Calculations on C₉H₅N in No. 2 with r²SCAN+rVV10 (remark: doubtful) yield a mean electron effective mass of 2.06 m_e.
Calculations on Fe₃GeO₄ in No. 121 (at 1.5 GPa) with DFT (PBEsol) (remark: not the ground state) yield a volume of 12 Å³/atom.